compound  theory  remark  result
a-Se55Ge25As14Te6  r²SCAN+rVV10  a learned potential made the glass  phonon heat capacity Cv(100 K) in the harmonic approximation 0.214 J g⁻¹ K⁻¹; phonon heat capacity Cv(150 K) in the harmonic approximation 0.257 J g⁻¹ K⁻¹; phonon heat capacity Cv(200 K) in the harmonic approximation 0.278 J g⁻¹ K⁻¹; phonon heat capacity Cv(250 K) in the harmonic approximation 0.289 J g⁻¹ K⁻¹; phonon heat capacity Cv(300 K) in the harmonic approximation 0.296 J g⁻¹ K⁻¹; phonon heat capacity Cv(400 K) in the harmonic approximation 0.303 J g⁻¹ K⁻¹
a-Si0.67Al0.33O0.48N0.9  r²SCAN+rVV10  a learned potential made the glass  phonon heat capacity Cv(500 K) in the harmonic approximation 0.974 J g⁻¹ K⁻¹; phonon heat capacity Cv(600 K) in the harmonic approximation 1.04 J g⁻¹ K⁻¹
a-Te45Se35P15Ge5  r²SCAN+rVV10  a learned potential made the glass  phonon heat capacity Cv(500 K) in the harmonic approximation 0.262 J g⁻¹ K⁻¹; phonon heat capacity Cv(600 K) in the harmonic approximation 0.263 J g⁻¹ K⁻¹
amorphous Fe51Co35Ta14  DFT-r2SCAN  a learned potential made the glass; some cells are partly ordered  phonon heat capacity Cv(500 K) in the harmonic approximation 0.324 J g⁻¹ K⁻¹; phonon heat capacity Cv(600 K) in the harmonic approximation 0.327 J g⁻¹ K⁻¹
a-(Si3N4)0.387(AlN)0.613  r²SCAN+rVV10  a learned potential made the glass  phonon heat capacity Cv(100 K) in the harmonic approximation 0.167 J g⁻¹ K⁻¹; phonon heat capacity Cv(150 K) in the harmonic approximation 0.323 J g⁻¹ K⁻¹; phonon heat capacity Cv(200 K) in the harmonic approximation 0.471 J g⁻¹ K⁻¹; phonon heat capacity Cv(250 K) in the harmonic approximation 0.600 J g⁻¹ K⁻¹; phonon heat capacity Cv(300 K) in the harmonic approximation 0.708 J g⁻¹ K⁻¹; phonon heat capacity Cv(400 K) in the harmonic approximation 0.866 J g⁻¹ K⁻¹
a-Te77Sb12In11  r²SCAN+rVV10  a learned potential made the glass  phonon heat capacity Cv(100 K) in the harmonic approximation 0.169 J g⁻¹ K⁻¹; phonon heat capacity Cv(150 K) in the harmonic approximation 0.184 J g⁻¹ K⁻¹; phonon heat capacity Cv(200 K) in the harmonic approximation 0.190 J g⁻¹ K⁻¹; phonon heat capacity Cv(250 K) in the harmonic approximation 0.193 J g⁻¹ K⁻¹; phonon heat capacity Cv(300 K) in the harmonic approximation 0.195 J g⁻¹ K⁻¹; phonon heat capacity Cv(400 K) in the harmonic approximation 0.196 J g⁻¹ K⁻¹
a-Se51Te40P9  r²SCAN+rVV10  a learned potential made the glass  phonon heat capacity Cv(100 K) in the harmonic approximation 0.199 J g⁻¹ K⁻¹; phonon heat capacity Cv(150 K) in the harmonic approximation 0.227 J g⁻¹ K⁻¹; phonon heat capacity Cv(200 K) in the harmonic approximation 0.241 J g⁻¹ K⁻¹; phonon heat capacity Cv(250 K) in the harmonic approximation 0.249 J g⁻¹ K⁻¹; phonon heat capacity Cv(300 K) in the harmonic approximation 0.253 J g⁻¹ K⁻¹; phonon heat capacity Cv(400 K) in the harmonic approximation 0.258 J g⁻¹ K⁻¹
a-B47N46C7 (ρ = 3.114 g/cm³)  r²SCAN+rVV10  a learned potential made the glass; the glass is under strong stress  phonon heat capacity Cv(500 K) in the harmonic approximation 1.30 J g⁻¹ K⁻¹; phonon heat capacity Cv(600 K) in the harmonic approximation 1.46 J g⁻¹ K⁻¹
a-Hf0.85Si0.15O1.41N0.4  r²SCAN+rVV10  a learned potential made the glass  phonon heat capacity Cv(500 K) in the harmonic approximation 0.333 J g⁻¹ K⁻¹; phonon heat capacity Cv(600 K) in the harmonic approximation 0.346 J g⁻¹ K⁻¹
a-SiO0.35N1.1  r²SCAN+rVV10  a learned potential made the glass  phonon heat capacity Cv(500 K) in the harmonic approximation 0.957 J g⁻¹ K⁻¹; phonon heat capacity Cv(600 K) in the harmonic approximation 1.03 J g⁻¹ K⁻¹
amorphous Lu2O3-doped La2O3 (23 mol% Lu2O3)  r²SCAN+rVV10  a learned potential made the glass  phonon heat capacity Cv(500 K) in the harmonic approximation 0.343 J g⁻¹ K⁻¹; phonon heat capacity Cv(600 K) in the harmonic approximation 0.349 J g⁻¹ K⁻¹
amorphous Ge13Se62Te25  r²SCAN+rVV10  a learned potential made the glass  phonon heat capacity Cv(500 K) in the harmonic approximation 0.272 J g⁻¹ K⁻¹; phonon heat capacity Cv(600 K) in the harmonic approximation 0.273 J g⁻¹ K⁻¹